First-principles data

BEEF-vdW predicts that triclinic C20F18N4 in P-1 has an enthalpy of formation of -0.8 eV atom⁻¹.

HSE predicts that PbSnBeSe3 in I4mm has an enthalpy of formation of -0.4 eV atom⁻¹.

HISS gives RbRaF6 in Pm-3 a calculated energy band gap of 0.0 eV.

OFR2 predicts that tetragonal GaSc4N5 in I-4m2 has a hole effective mass (harmonic mean over directions) of 1.441 mₑ.